With r²SCAN, we obtain for rhombohedral ZnMn3Cr8S16 [R3m, No. 160] (at T = 300 K) a lattice thermal conductivity of 15 W/(m K), an isotopically pure lattice thermal conductivity of 16 W/(m K), a lattice thermal conductivity in 100 nm grains of 6.7 W/(m K), a lattice thermal diffusivity of 7.7 mm²/s, an isochoric heat capacity of 2.00 MJ/(m³ K) and a heat capacity weighted anharmonic linewidth percent of frequency of 0.60.
With r²SCAN, we obtain for LaAu2O4 [C2/c] (at 600 K) a lattice thermal conductivity within one 100 nm grain (a) of 3.0 W/(m K), a lattice thermal conductivity within one 100 nm grain (b) of 3.2 W/(m K) and a lattice thermal conductivity within one 100 nm grain (c) of 3.0 W/(m K).
With HSE06 + SOC, we obtain for monoclinic OsSbTe [P21/c, No. 14] a undoped Seebeck coefficient (best conducting, 900 K) of -58 μV/K, a undoped Seebeck coefficient (second, 900 K) of 331 μV/K and a undoped Seebeck coefficient (third, 900 K) of 157 μV/K.
With r2SCAN+U and HSE06, we obtain for tetragonal KCoO2 [I-42d, No. 122] an elastic constant (C11) of 139 GPa, an elastic constant (C12) of 41.6 GPa, an elastic constant (C13) of 45.2 GPa, an elastic constant (C33) of 62.7 GPa, an elastic constant (C44) of 33.4 GPa and an elastic constant (C66) of 16.6 GPa.